We ran DD-PBE0 on HSE06 geometries on the La-F pair (La_Hf–F_O) in m-hafnia (charge -1, spin 1/2, on the O site with 3 Hf at a mean 2.08 Å, about C1 symmetry, nucleus: O with 4 Hf at 2.12 to 2.29 Å, 2.12 Å from the atom with the most spin) (remark: this charge is never the stable one) and found that its a_iso(¹⁷O) is -3.84 MHz, its anisotropic ¹⁷O hyperfine coupling constant b (A∥ = a + 2b) is -7.16 MHz, its nuclear quadrupole coupling constant of ¹⁷O is 0.36 MHz and its net unpaired spin inside the atomic Voronoi polyhedron is 0.089 electrons.